| compound | space group | functional | result |
|---|---|---|---|
| ZnGeAsP | R3m | r2SCAN | u$_{rms}$,∥c(Zn, 298 K) 0.111 Å; u$_{rms}$ of Zn perpendicular to c at 298 K 0.103 Å; u$_{rms}$,∥c(Ge, 298 K) 0.093 Å; u$_{rms}$ of Ge perpendicular to c at 298 K 0.089 Å; u$_{rms}$,∥c(As, 298 K) 0.085 Å; u$_{rms}$ of As perpendicular to c at 298 K 0.090 Å |
| ThWO$_4$(TeO$_3$) | P2$_1$/c | r2SCAN | RMS atomic displacement (Te, a axis, 298 K) 0.088 Å; r.m.s. amplitude of vibration of tellurium parallel to the b axis at 298 K 0.073 Å; u$_{rms}$,∥c(Te, 298 K) 0.066 Å; RMS atomic displacement (O, a axis, 298 K) 0.099 Å; r.m.s. amplitude of vibration of oxygen parallel to the b axis at 298 K 0.096 Å; u$_{rms}$,∥c(O, 298 K) 0.099 Å |
| GaNbO$_4$ | Pnc2 | r2SCAN | RMS atomic displacement (Ga, a axis, 298 K) 0.060 Å; r.m.s. amplitude of vibration of gallium parallel to the b axis at 298 K 0.070 Å; u$_{rms}$,∥c(Ga, 298 K) 0.077 Å; RMS atomic displacement (Nb, a axis, 298 K) 0.060 Å; r.m.s. amplitude of vibration of niobium parallel to the b axis at 298 K 0.057 Å; u$_{rms}$,∥c(Nb, 298 K) 0.060 Å |
| Rb$_2$PdF$_6$ | P6$_3$mc | r2SCAN | u$_{rms}$,∥c(Rb, 298 K) 0.147 Å; u$_{rms}$ of Rb perpendicular to c at 298 K 0.137 Å; u$_{rms}$,∥c(Pd, 298 K) 0.118 Å; u$_{rms}$ of Pd perpendicular to c at 298 K 0.110 Å; u$_{rms}$,∥c(F, 298 K) 0.158 Å; u$_{rms}$ of F perpendicular to c at 298 K 0.149 Å |